Calculated properties

When C_{Al} in alpha-Al2O3 (charge +2, spin 1/2, about C1 symmetry, nucleus: Al with 5 O at 1.80 to 1.93 Å, 1.88 Å from the atom with the most spin) is calculated with PBEsol on HSE06 geometries (remark: the isotropic part lacks core polarization), the a_iso(²⁷Al) is -14.9 MHz and the ²⁷Al anisotropic hyperfine constant b (A∥ = a + 2b) is 0.79 MHz.
We ran PBE0-D3(BJ)/SMD//B3LYP-D4 on the aqueous cleavage of the Si-O bond of Si(OH)3-OHf(OH)3 (a cluster model of a silicate of Hf) by OH⁻ (3 further explicit waters, etchant at 1 mol/L, associative path) (remark: this method missed its lab check; includes the metal's uptake of water; the metal may hold too few waters; forms with a further bridge, which can be much lower, were left out) and found that its ΔGRC relative to isolated reactants (T = 25 °C) is -70.5 kJ/mol, its free energy of the Si–O bond-forming transition state TS1 relative to the isolated reactants at 25 °C is 14.3 kJ/mol, its Gibbs free energy of the first intermediate (adduct) relative to the separated reactants at 25 °C is 2.2 kJ/mol, its ΔG of the second intermediate vs. separated reactants (adduct, 25 °C) is -17.3 kJ/mol, its ΔG‡ for Si-O bond cleavage via TS3 measured from the separated reactants at 25 °C is -3.2 kJ/mol and its relative Gibbs energy of the post-reaction complex (25 °C, separated reactants as zero) is -55.1 kJ/mol.
We ran HSE06 on r²SCAN+rVV10 geometries on Mn-doped antipolar orthorhombic Pbca HfO2 with 3.12% Mn on the cation sites and 1.56% charge-compensating O vacancies on the O sites (stress-free, one quasi-random Hf31MnO63 cell) (remark: not checked against measurements) and found that its total energy relative to the ferroelectric orthorhombic phase (Pca21) is -11.0 meV per formula unit.
When the carbon-depositing step CCO* → CO* + C* on the (10-11) face of ruthenium is calculated with RPBE//rev-vdW-DF2, the activation energy (Ea) relative to the adsorbed reactant state is 0.59 eV.
When the band of the antisymmetric Si-C stretch of CH3 bonded to Si (mixed with the rock of CH3 bonded to Si; skeletal bend at Si bonded to two C, Cl and N; one mode per cell) at the reacting site after the step N-H* + SiMe3Cl → N-SiMe2Cl* + CH4 on β-Si3N4(0001) with 6.0 NH2 and 6.0 NH per nm² (1.5 nm² cell) is calculated with r²SCAN+rVV10 (remark: not checked against measurements; the product may have lower forms), the absolute IR intensity A per cell (E-field perpendicular to the surface) is 2.1 km/mol.
When aniline adsorbed on fluorine-functionalized amorphous SiO2 at a coverage of 4.1 F/nm² (1.45 nm² cell) is calculated with transition-state theory on rev-vdW-DF2//r²SCAN+rVV10 (remark: not checked against measurements; one patch of a glass that a learned potential made; the slab has a lower form), the Arrhenius activation energy of molecular desorption at 250 °C is 0.48 eV, the base-10 logarithm of the rate constant for desorption of the intact molecule in s⁻¹ at 150 °C is 11.3 and the base-10 logarithm of the rate constant for desorption of the intact molecule in s⁻¹ at 250 °C is 12.4.
When polar orthorhombic (Pca21) ZrO2 with Mg on 6.25% of the cation sites and compensating vacancies on 3.12% of the O sites ((001) film at 0% biaxial strain, one quasi-random Zr30Mg2O62 cell) is calculated with r²SCAN+rVV10 (remark: the polar phase is strongly distorted), the ⟨Z*⟩ of Mg is 2.27 e, the ⟨Z*⟩ of Zr is 5.31 e and the ⟨Z*⟩ of O is -2.64 e.
We ran B2GP-PLYP-D3(BJ)//ωB97X-D3(BJ) on the gas-phase dissociative ionization e⁻ + V(NMe2)4 → V(NMe2)3 + NMe2⁺ + 2 e⁻ (remark: not checked against measurements; a ground state's spin is unsure; the ion is taken intact, though it has a lower isomer) and found that its thermodynamic threshold (T = 0 K) is 12.15 eV.
We ran ωB97M-V//ωB97X-D3(BJ) on the gas-phase dissociation BMeI2⁺ (rearranged) → BMeI + I⁺ (remark: not checked against measurements) and found that its dissociation energy at 0 K is 4.73 eV.
When gaseous Si(OOH)(OSiH3)3 is calculated with ωB97X-D3(BJ), the permanent dipole moment is 1.13 D.
When interstitially incorporated Ru in amorphous Al3O3N (charge -1, Fermi level at mid-gap, mean over cells' lowest sites) is calculated with r²SCAN+rVV10 on r²SCAN geometries (remark: not checked against measurements; a learned potential made the glass), the solution energy with respect to elemental bulk Ru is 5.35 eV and the solution energy relative to a free Ru atom is -1.32 eV.
We ran r²SCAN on PBEsol geometries on Ge randomly substituted for Si in orthorhombic TiSi2 (Fddd) (11.9 per 100 lattice sites, or 18% of the Si sites) and found that its approx. Ti share of PDOS(EF) is 81 %, its approx. Si share of PDOS(EF) is 14 % and its approx. Ge share of PDOS(EF) is 5 %.
When a single gas-phase pair of neutral Y and Os atoms (lowest electronic state found, relative to the separate atoms) is calculated with scalar-relativistic Hartree-Fock (remark: not checked against measurements; lacks spin-orbit coupling, which matters here), the V(r = 1.1 Å) is 141.0 eV, the V(r = 1.2 Å) is 87.04 eV, the V(r = 1.3 Å) is 53.59 eV, the V(r = 1.4 Å) is 32.67 eV, the V(r = 1.5 Å) is 19.70 eV and the V(r = 1.6 Å) is 11.85 eV.
We ran ωB97M-V/SMD//B3LYP-D4 on the second transition state in the aqueous cleavage of the Si-N bond of Si(OSiH3)2(OH)-NHSiH3 (a cluster model of silicon oxynitride) by water (3 further explicit waters, in pure water, associative path; at this point: H transfer) and found that its WBI(Si–N_leaving) is 0.76, its q_IAO(central Si) is 1.82 e and its intrinsic atomic orbital (IAO) charge of the departing nitrogen is -1.18 e.
We ran DFT (LDA) on (Zn, Si)-codoped w-AlN with Zn on 8.33% and Si on 8.33% of cation sites ((0001) film at -3% biaxial strain, one quasi-random Al40Zn4Si4N48 cell) (remark: the same calculation in r2SCAN+rVV10 missed its lab check) and found that its ε∞ perpendicular to c is 4.55 and its electronic dielectric constant along [0001] is 4.88.
When MoO2(HCl)(NH2)Cl* → MoO2(NH2)Cl* + HCl* on the Mo/N-terminated β-Mo2N(001) surface is calculated with optB88-vdW//rev-vdW-DF2 (remark: this method puts whole depositions too far uphill), the reaction energy for separately adsorbed reactants and products is -0.13 eV.
When interstitial hydrogen near the SiO2-on-Si0.75Ge0.25(001) interface, Si0.75Ge0.25 strained to Si (5.6 Å into the amorphous SiO2 from interface 1, bonded to 1 O at charge +1, bonded to 1 Si at charge -1) is calculated with DFT-HSE06 (remark: one site in one model; this method missed its lab check), the isotropic H-1 hyperfine coupling constant of the atom with the largest spin density, charge state 0 is 1466.8 MHz.
We ran r²SCAN-D4//ωB97X-D3(BJ) on gaseous BiI (name: bismuth monoiodide) (remark: not checked against measurements; a ground state's spin is unsure) and found that its EA_ad is 1.68 eV.
When Cu_{Si} in diamond cubic Si (net spin 1 μB at charge 0 and 0 μB at charge -1) is calculated with HSE06 + one-dimensional multiphonon theory (remark: the spin is unsure; a lower electronic state was found; the carrier changes its orbital on the way; from an extrapolated curve; such values missed their lab check badly, and real capture can be far faster), the direct non-radiative multiphonon capture cross-section for electrons at 300 K, defect initially in charge state 0 is 1.3e-19 cm², the direct non-radiative multiphonon capture cross-section for electrons at 150 K, defect initially in charge state 0 is 1.4e-21 cm², the direct non-radiative multiphonon capture cross-section for electrons at 450 K, defect initially in charge state 0 is 1.5e-18 cm², the electron trapping coefficient at 300 K via direct multiphonon emission, trap charge state 0 prior to capture is 2.7e-12 cm³/s and the thermal activation energy of σn near 300 K, electron capture at q = 0 is 0.17 eV.
We ran DFT-r2SCAN on a free-standing 0.56 nm diameter [100] nanowire of NiAl (Pm-3m) (6 atoms per repeat, as Al3Ni3) (remark: magnetic here, unlike the bulk, perhaps spuriously) and found that its mean relative bond-length change Δd/d0 on relaxing the ideal bulk-truncated structure is -2.1 % and its largest center-to-center distance between atoms across the nanowire is 4.2 Å.
We ran DFT-r2SCAN on wurtzite-type AlN with lanthanum substituted on 33.3% of the cation sites (stress-free, one quasi-random Al32La16N48 cell, single domain) (remark: not checked against measurements) and found that its e33 is 1.08 C/m², its e31 is -0.79 C/m², its e15 is -0.77 C/m² and its effective e31 of a clamped film is -1.25 C/m².
When Zn_{Ca} in fluorite CaF2 (with the pure elements as reservoirs) is calculated with r²SCAN with HSE06 band edges (remark: not checked against measurements), the energy of defect formation with the Fermi level at the gap centre is 5.66 eV and the favoured charge state with the Fermi energy at the middle of the band gap is 0.00 e.
We ran RPBE//r²SCAN+rVV10 on the etch step CH3F(g) → CH3 (on 2 Ni) + F (on 1 Si) (CH3F breaking its C-F bond) on bare NiSi(010), in the setting Pnma, whose b is the shortest axis (1.13 nm² cell) (remark: not checked against measurements; the surface is metastable, as it has a lower form) and found that its forward activation barrier starting from the adsorbed reactant is 0.65 eV, its energy of the transition state relative to the isolated reactants is 0.79 eV, its Eb,rev is 2.13 eV and its effective activation energy Ea,eff (largest uphill climb from any state to a later one) is 0.79 eV.
When a peroxide defect formed by hole self-trapping (charge state +2) in amorphous In-Ga-Zn-O (In:Ga:Zn = 2:1:2) (on atoms within a few Å of an O site at the top of the valence band, originally bonded to Zn at 1.91 Å, Zn at 1.95 Å, In at 2.04 Å, Zn at 2.22 Å) is calculated with HSE06 (relaxed in HSE06) (remark: a learned potential made the glass; not checked against measurements, and a related check on crystals missed; one site in one model), the effective correlation energy U is -0.18 eV.
We ran r²SCAN+rVV10 on HNMe2 adsorbed on hydroxylated hexagonal La2O3(0001), with 10.0 OH per nm² (coverage 0.83 per nm², intact) (remark: one of several forms of this termination; the surface is metastable, as it has a lower form; a bond of the surface opens) and found that its min. d(N–La), adsorbate N to surface La is 2.87 Å, its shortest donor-H-to-acceptor distance in N-H···O hydrogen bonds from the adsorbate is 1.84 Å and its largest Δr(N–H) upon adsorption is 0.018 Å.
When hexagonal Rh6Sn4B (P63/mmc) (r2SCAN structure) is calculated with DFT-r2SCAN, the Sharvin conductance per unit area through the (0001) plane is 0.290 ×10¹⁵ S/m², the Sharvin conductance per unit area through the (10-10) plane is 0.176 ×10¹⁵ S/m², the Sharvin conductance per unit area through the (11-20) plane is 0.177 ×10¹⁵ S/m² and the Sharvin conductance per unit area through the (10-11) plane is 0.188 ×10¹⁵ S/m².
When the aqueous oxidation of the Si-Si bond of SiH3-SiH3 (a cluster model of silicon) by H2O2 with H3O⁺ (3 further explicit waters, etchant at 1 mol/L, its parts already together, one-step oxidation) is calculated with DLPNO-CCSD(T)/CBS//B3LYP-D4 plus ωB97M-V/SMD solvation (remark: this method missed its lab check; the change with temperature is unreliable), the common logarithm of the transition-state theory (TST) rate per bond per second with 1 molar pre-associated etchant at 80 °C is -7.0.
We ran transition-state theory on rev-vdW-DF2//r²SCAN+rVV10 on the reaction H2S(g) → SH* + H* (dissociative adsorption; SH goes to the In atom and H to the P atom) at two top atoms that surface each other across a trough (bare In and bare P) on clean InP(110) surface (1.47 nm² cell) (remark: r2SCAN+rVV10 missed its lab check on barriers) and found that its common logarithm of the rate coefficient in s⁻¹ for reaction from the adsorbed state at T = 400 °C is 11.8, its common logarithm of the rate coefficient in s⁻¹ for reaction from the adsorbed state at T = 550 °C is 12.0 and its common logarithm of the rate coefficient in s⁻¹ for reaction from the adsorbed state at T = 700 °C is 12.1.
We ran r²SCAN+rVV10 on AlN in the NaCl (B1) structure containing 8.33% yttrium on the metal sites (stress-free, one quasi-random Al44Y4N48 cell) and found that its Al effective coordination number is 5.8, its average first-shell bond length of Al is 2.040 Å, its Y effective coordination number is 6.0, its average first-shell bond length of Y is 2.232 Å, its N effective coordination number is 5.7 and its average first-shell bond length of N is 2.050 Å.
We ran DFT-r2SCAN on Hg_{Hf} in monoclinic HfO2 (charge -2) and found that its mean Bader charge on 4 Hf atoms at 3.5 Å from the defect centre is 2.64 e, its Bader effective charge of an individual O atom at a distance of 3.6 Å from the defect center is -1.29 e, its Bader effective charge of an individual Hf atom at a distance of 3.9 Å from the defect center is 2.62 e and its Bader effective charge of an individual O atom at a distance of 4.6 Å from the defect center is -1.35 e.
When the gas-phase reaction La(iPrCp)3 + NH3 → La(iPrCp)2(NH2) + iPrCpH is calculated with r²SCAN-D4//PBE0-D3(BJ) (remark: not checked against measurements), the molar enthalpy of reaction, Δ_rH_m, at 298 K is 123.7 kJ/mol.
We ran LC-ωPBE-D3(BJ)/SMD//B3LYP-D4 on the aqueous cleavage of the Ge-O bond of Ge(OH)3-OSiH3 (a cluster model of SiGe's oxide) by water (helped by NH3) (3 further explicit waters, etchant at 1 mol/L, associative path) (remark: this method missed its lab check; the change with temperature is unreliable) and found that its log10 of the pseudo-first-order Eyring rate constant per bond in s⁻¹ at 80 °C and 1 mol/L etchant is 4.7.